r2SCAN gives EuNi2Si2 (space group I4/mmm) a largest site-resolved magnetic moment of 6.65 μ_B, a saturation magnetization of 0.00 T, an abs((N_↑ − N_↓)/(N_↑ + N_↓)) at EF of 0.0 % and an energetic preference for ferromagnetism over the lowest-lying alternative ordering of -25 meV per magnetic atom.
r2SCAN predicts that SrEuF4 (space group #123) (remark: the magnetic order is undecided) has a largest site-resolved magnetic moment of 6.79 μ_B, a saturation magnetization of 0.84 T and an energetic preference for ferromagnetism over the lowest-lying alternative ordering of 0.0 meV per magnetic atom.